Calculated properties

| Compound | Space group | Case | Method | Remark | Result |
|---|---|---|---|---|---|
| indium antimony telluride | P$\bar{3}$m1, #164 | Se$_\text{Te}$ defect, 1 out of 8 | r²SCAN | - | substitution energy -0.19 eV |
| HgMg$_2$S$_6$Zn$_3$ | Cm, #8 | Sb$_\text{Zn}$ defect (site 3 of 3), 1 out of 9 | r²SCAN+rVV10 | - | net spin moment of the cell 1 μB; largest spin moment on one atom 0.339 μB |
| Ca4In2Ga2PN3 | I4mm | - | r²SCAN | - | density 4.320 g/cm³; mean distance to the nearest neighbour 2.184 Å; lattice constant a 5.335 Å; lattice constant c 16.27 Å; mean distance from N to its nearest neighbour 1.924 Å; mean distance from P to its nearest neighbour 2.408 Å |
| La2Rh2Pd | Immm | (100) surface, 6.9 Å film | PBEsol | - | work function 3.30 eV |
| Cd3SbBr3 | Pm-3m | - | r²SCAN | - | formation energy -0.70 eV/atom |
| As$_8$P$_3$SbTa$_6$ | P1, #1 | pair in the close arrangement | PBEsol | - | density of states within about 0.4 eV of the Fermi level 0.157 states/eV per atom |
| BaGePbSr | C2, #5 | - | optB86b-vdW | - | calculated band gap 0.00 eV |
| AsCuGeZr | P4/nmm, #129 | Si$_\text{Ge}$ defect, 25% Si-doped | MS0 | - | density of states within about 0.4 eV of the Fermi level 0.209 states/eV per atom |
| Au$_2$CaPd$_3$ | P6/mmm, #191 | Sr$_\text{Ca}$ defect, 1 out of 6 | PET-OMAD-S (machine-learned potential) | - | substitution energy -0.14 eV |
| AsGa$_4$In$_2$N$_5$ | P3, #143 | Vac$_\text{N}^{0}$ defect (next to 3 Ga and 1 In), 36-atom supercell, referenced to the pure elements | HSE06 | doubtful: it includes the strain energy of another functional's geometry | formation energy 3.30 eV |
| AsH$_2$MnO$_5$ | C2/c, #15 | As$_\text{Mn}^{0}$ defect, 36-atom supercell, referenced to the pure elements | r²SCAN+rVV10 | not the ground state | formation energy 4.02 eV |
| Al$_5$CoTaTi$_3$ | P4mm, #99 | (110)-oriented surface, film 5.9 angstroms in thickness | HSE06 | doubtful: the cells may be in different spin or electronic states, so their differences needn't come from the stated change | work function 4.16 eV |
| KBH4 | P42/nmc | (100) surface, 11.6 Å film | SG4 | - | electron affinity 0.94 eV |
| MnO$_6$Y$_2$Zn | C2/m, #12 | Vac$_\text{Zn}^{0}$ defect, 40-site supercell | PBEsol | - | net spin moment of the cell 10 μB; largest spin moment on one atom 2.174 μB |
| Ga2PAs | Pmc21 | neutral As vacancy (site 1 of 2), 32-atom cell, from the pure elements | PET-OMat-S+D3(BJ) (machine-learned potential) | - | formation energy 2.88 eV |
| Au$_3$La$_2$Zn$_6$ | P31m, #157 | Au$_\text{La}^{0}$ defect, 33-site supercell | BEEF-vdW | - | density of states within about 0.4 eV of the Fermi level 0.534 states/eV per atom |